Computed values

| crystal | symmetry | functional | remark | calculated VBM–CBM gap [eV] |
|---|---|---|---|---|
| Zn4TeS3 | Pmn21 | DD-r2SCANH with spin-orbit coupling | - | 3.29 |
| orthorhombic ZnMg$_{2}$S$_{3}$ | Cmc2$_{1}$ | HSE06 | - | 4.24 |
| tetragonal CdSiSb$_{2}$ | I$\bar{4}$2d | HSE06 | - | 0.94 |
| monoclinic GaY$_{3}$Te$_{2}$ | C2/m | r2SCAN | - | 0.00 |
| monoclinic Y$_{2}$OS$_{2}$ | P2$_{1}$/c | an optimally tuned hybrid with spin-orbit coupling | - | 4.11 |
| monoclinic Ta$_{2}$Nd$_{2}$O$_{7}$Cl$_{2}$ | C2/m | HSE06 | 4f levels left out | 4.68 |
| L-Mg$_{2}$NF | - | r2SCAN+rVV10 | - | 2.89 |
| orthorhombic SnScNaO$_{4}$ | Pmc2$_{1}$ | HSE06 | - | 4.56 |